First-principles data

1. ZnSiAsBi [R3m]: PET-OMAD-S (machine-learned potential) (remark: without LO-TO splitting) top optical phonon 405 cm⁻¹
2. Mo2WSi6 [C222]: PET-OMAD-S (machine-learned potential) (remark: without LO-TO splitting) top optical phonon 409 cm⁻¹
3. SnHfS2Se2 [P2/m]: PBE+D3(BJ) (remark: without LO-TO splitting) top optical phonon 303 cm⁻¹
4. NbTi2N3 [I4/mmm]: PET-OMAD-S (machine-learned potential) (remark: without LO-TO splitting) top optical phonon 593 cm⁻¹
5. WSBr [F-43m]: PET-OMat-S (machine-learned potential) (remark: without LO-TO splitting) top optical phonon 430 cm⁻¹
6. Pd2GeSi [P21]: PET-MAD-S 1.6 (machine-learned potential) (remark: without LO-TO splitting) top optical phonon 331 cm⁻¹
7. CuCo [C2/m]: EAM (force field) (remark: without LO-TO splitting) top optical phonon 303 cm⁻¹
8. Al3Ni2Ru [Cmmm]: PBEsol (remark: without LO-TO splitting) top optical phonon 399 cm⁻¹
9. Al2In2AuCo [R-3m]: r²SCAN (remark: without LO-TO splitting) top optical phonon 344 cm⁻¹
10. Si5CGe4 [R3m]: PET-OMAD-S (machine-learned potential) (remark: without LO-TO splitting) top optical phonon 728 cm⁻¹
11. AlInCdO4 [R3m]: SevenNet-0+D3(BJ) (machine-learned potential) (remark: without LO-TO splitting) top optical phonon 634 cm⁻¹
12. cadmium metastannate [C2/m]: MACE-MPA-0+D3(BJ) (machine-learned potential) (remark: without LO-TO splitting) top optical phonon 641 cm⁻¹